Calculated properties

Q: What does GGA-PBEsol give for a (111) slab of Ba2PdGe3 (Fmmm)?
A: The surface energy is 0.65 J/m2.

Q: What does r2SCAN+U give for LiMnO(PO4) (P-1)?
A: The volume is 9.9 Å³/atom.

Q: What does r²SCAN give for Hg24Zn7PdSe32 (C2)?
A: The density is 7.41 g/cm³, the energy above competing phases is 32 meV/atom, the cohesive energy is 2.03 eV/atom and the states at Fermi level is 0.02 per eV per atom.

Q: What does r²SCAN give for the (100) surface of Y4GeS3 (I4/mmm) (remark: on (100), N next to Y, H to Ge and Y)?
A: The barrier to splitting adsorbed NH3 in r2SCAN is 1.11 eV, the barrier to splitting gaseous NH3 in r2SCAN is 0.21 eV, the energy of NH3's fragments side by side in r2SCAN is -0.27 eV and the transition-state energy for splitting NH3 in r2SCAN is 0.207 eV.